When a TaB2 contact to H-terminated diamond(100) is calculated with r²SCAN, the interfacial energy σ is 2.41 J m⁻².
We ran r2SCAN with HSE06 band edges on Hf5Si3 on Si(110), with segregated Se (remark: this method failed its lab check) and found that its Schottky barrier Φn is 0.70 eV and its Schottky barrier Φp is 0.42 eV.
When the PbTi0.25Sn0.75O3–SrHfO3 heterointerface, coherently strained to (001)-oriented CaHfO3 is calculated with a dielectric-dependent hybrid with spin–orbit coupling, the valence band offset of the first layer with respect to the second layer is 1.121 eV, the theoretical bandgap of the first layer is 3.397 eV and the theoretical bandgap of the second layer is 6.312 eV.
When HfSiO4(100) (I41/amd) with a Mg(10-11) (P63/mmc) overlayer is calculated with r2SCAN+rVV10 (remark: this method failed a lab check: work of separation), the ideal work of separation is 1.00 J m⁻².
We ran r²SCAN on a Ti3AlC2 contact to AlN(0001) and found that its interfacial energy σ is 0.02 J m⁻².
When Ru(0001) on Bi2O3(−101) (bismite structure) is calculated with r2SCAN+rVV10 with HSE06 band edges, the Schottky barrier Φn is 1.27 eV.
We ran r2SCAN with HSE06 band edges on an YAg contact to InAs(100) (remark: this method failed its lab check) and found that its Schottky barrier Φn is -0.59 eV and its Schottky barrier Φp is 0.84 eV.
We ran r2SCAN with HSE06 band edges on crystalline Pt on amorphous HfO2 (remark: a learned potential made the glass; doubtful) and found that its Schottky barrier Φp is 2.621 eV. Experiment gives Pt on HfO2 a Schottky barrier for holes of 2.8 eV (film, 298 K, insulator valence band top to Pt Fermi level, XPS valence band spectra).
We ran r2SCAN+rVV10 with HSE06 band edges on P-3m1 Ti2O(0001) on P-3m1 Ge2Sb2Te5(0001) (remark: this method failed a lab check: a barrier's change between two metals on one substrate) and found that its Schottky barrier Φn is -0.13 eV and its Schottky barrier Φp is 0.47 eV.
When crystalline Hf3Au on top of amorphous ZrO2 is calculated with r²SCAN (remark: a learned potential made the glass), the work function of the metal surface exposed by separating the interface is 3.696 eV and the work per unit area to separate the interface without relaxation is 4.110 J m⁻².
We ran r2SCAN+rVV10 with HSE06 band edges on a MgTe2O5(010) (Pbcn)/Ba2PbO4(112) (I4/mmm) junction and found that its valence band offset of the film with respect to the substrate is 1.10 eV and its conduction band offset of the film with respect to the substrate is 1.96 eV.
When MgTl on top of amorphous ZrO2 is calculated with r²SCAN (remark: a learned potential made the glass), the work function of the metal surface exposed by separating the interface is 3.501 eV and the work per unit area to separate the interface without relaxation is 1.635 J m⁻².
We ran r2SCAN+rVV10 with HSE06 band edges on the MoN(10-10) (P63mc)/AlGaAs2(001) (P-4m2) [zincblende (100)] interface (remark: this method failed a lab check: a barrier's change between two metals on one substrate) and found that its Schottky barrier Φn is 0.96 eV and its Schottky barrier Φp is 0.79 eV.
When a ScAg4 contact to c-BN(110) is calculated with r²SCAN, the interfacial energy σ is 3.03 J m⁻².
We ran r2SCAN+rVV10 with HSE06 band edges on a SiC(110) (F-43m)/CoSb3(110) (Im-3) junction and found that its valence band offset of the film with respect to the substrate is -1.78 eV and its conduction band offset of the film with respect to the substrate is -0.35 eV.
When O in place of N at the interface of Pt(311) on GaN(10-10) (0.67×10¹⁴ per cm²) is calculated with r²SCAN (remark: an idealized interface; this method failed its lab check on Si and Ge), the Schottky barrier height change for electrons relative to the clean interface is -0.17 eV.
We ran r2SCAN+rVV10 with HSE06 band edges on the TiSi2(010) (Cmcm)/NbO2(101) (I41/a) interface (remark: this method failed a lab check: a barrier's change between two metals on one substrate) and found that its Schottky barrier Φn is 0.36 eV and its Schottky barrier Φp is 1.16 eV.
We ran HSE06 with spin–orbit coupling on the MgS–Mg0.625Cd0.375S heterointerface, coherently strained to (110)-oriented GaAs and found that its conduction band offset of the second layer with respect to the first layer is -0.667 eV, its valence band offset of the first layer with respect to the second layer is -0.490 eV, its theoretical bandgap of the first layer is 4.532 eV and its theoretical bandgap of the second layer is 3.375 eV.
When amorphous Sc0.9Y0.1O1.5 on 4H-SiC is calculated with dielectric-dependent PBE0 (remark: a learned potential made the glass), the theoretical electronic band gap of the insulating layer is 5.958 eV.
When an Ag contact to Cd2SeTe(001) is calculated with r2SCAN with HSE06 band edges (remark: this method failed a lab check: a barrier's change between two contacts on one III–V crystal; this method failed a lab check: a barrier's change between two nitrides or other such compounds on Si or Ge), the Schottky barrier Φn is 0.09 eV and the Schottky barrier Φp is 1.01 eV.
We ran dielectric-dependent PBE0 on a GaN channel with an amorphous La2Ti2O7 dielectric (remark: a learned potential made the glass) and found that its theoretical electronic band gap of the insulating layer is 5.089 eV.
We ran a dielectric-dependent hybrid with spin–orbit coupling on the CaHfO3–LaIn0.25Ga0.75O3 heterointerface, coherently strained to (001)-oriented SrTiO3 and found that its valence band offset of the first layer with respect to the second layer is -0.413 eV, its theoretical bandgap of the first layer is 6.712 eV and its theoretical bandgap of the second layer is 5.604 eV.
When the ZrAl3(001) (I4/mmm)/NaF(100) (Fm-3m) interface is calculated with r2SCAN+rVV10 with HSE06 band edges (remark: this method failed a lab check: a barrier's change between two metals on one substrate), the Schottky barrier Φn is 1.79 eV and the Schottky barrier Φp is 7.05 eV.
When Gd2O3(110) (Ia-3) with a MgAs4(100) (P41212) overlayer is calculated with r2SCAN+rVV10, the ideal work of separation is 0.93 J m⁻², the closest atomic contact across the interface is 1.84 angstrom and the interface dipole potential step ΔV is 1.43 eV.